Computed values

Formula  Space group  System  Method  Remark  Result
rutile tin dioxide  -  missing tin atom next to fluorine substituting for oxygen  PBE0  the host may rearrange around F_O–v_Sn(0); F_O–v_Sn can rearrange into a lower defect; the host may rearrange around v_Sn(-1); v_Sn can rearrange into a lower defect  pairing energy (F(O)⁺ + v(Sn)⁻ ⇌ (F(O)–v(Sn))⁰, positive = bound) 1.86 eV
LiBeP  No. 129  missing lithium atom, in the growth that favours it most  r2SCAN with HSE06 band edges  -  defect formation energy at the valence band maximum (q = 0) 0.90 eV; defect formation energy at the valence band maximum (q = -1) 0.93 eV
anatase titanium dioxide  -  Cᵢ migration, q=+4  HSE  this method missed its lab check  migration barrier in all three dimensions 1.26 eV
B  Pnnm  B vacancy, site 4g at 0.33 0.98 0  r2SCAN with HSE06 band edges  -  free-to-bound emission linewidth at 300 K (electron capture in charge state +1) 0.30 eV
cubic scandia  No. 206  silicon substituting for scandium next to fluorine substituting for oxygen  HSE  -  pairing energy (Fermi level at the host's own trapped hole's level, positive = bound) 0.20 eV; pairing energy (Fermi level in the middle of the gap, positive = bound) 0.20 eV; pairing energy (Fermi level at the conduction band minimum, positive = bound) 1.06 eV; pairing energy (neutral pair from neutral constituents, positive = bound) 1.45 eV
Al₅As₃S₃  No. 25  manganese substituting for aluminum, site 2h at 0.5 0.18 0.5  HSE  -  (0/−) thermodynamic transition level above the valence band edge 0.59 eV; (0/−) thermodynamic transition level below the conduction band edge 1.72 eV
ordered In₀.₇₅Al₀.₂₅Sb  No. 215  manganese substituting for indium  r2SCAN+rVV10 with HSE06 band edges  further charges may be stable  unpaired-electron count n_unp at a net charge of -1 5
CsLiCN₂  No. 13  missing nitrogen atom  DD-RSH-CAM  further charges may be stable  (+/0) thermodynamic transition level above the valence band edge 4.25 eV; (+/0) thermodynamic transition level below the conduction band edge 1.20 eV; (0/−) thermodynamic transition level above the valence band edge 4.79 eV; (0/−) thermodynamic transition level below the conduction band edge 0.66 eV
CdZn₂S₃  No. 9  sulfur-on-zinc antisite defect, site 4a at 0.0 0.25 0.5  HSE  -  (−/2−) thermodynamic transition level above the valence band edge 1.91 eV; (−/2−) thermodynamic transition level below the conduction band edge 0.91 eV
scheelite-type SrZnF₄  -  Sr_Zn–Zn_Sr double antisite, charge: 0  r²SCAN  -  swap energy ΔE_swap for two nearby atoms 1.30 eV
Al₁.₇₅Sc₀.₂₅O₃  No. 167  substitutionally disordered alloy  HSE  -  theoretical band gap including spin-orbit coupling 6.87 eV
D022 vanadium trialuminide  No. 139  (112) slab, VAl₃-terminated, with VAl₃ beneath  r²SCAN  -  directionally averaged tensile surface stress 2.4 N/m